crystal; symmetry; system; functional; result
ScIn3N4; R3m; As substituting for N (site 2 of 4), 1 in 16; WC; calculated gap between filled and empty levels 0.000 eV
Sr3FeCu2O9; P-3; -; PBEsol; "density of states within about 0.4 eV of the Fermi level 0.564 states/eV per atom; spin polarisation near the Fermi level -19.83 %; largest spin moment on one atom 2.276 μB"
ScPtZn; P-62m, #189; -; PET-OMAD-S (machine-learned potential); bulk modulus 124 GPa
Cd2Zn2Se3Te; R3m, #160; (11-20) surface plane, 6.3 Å thick; HSE06; calculated smallest direct gap 2.375 eV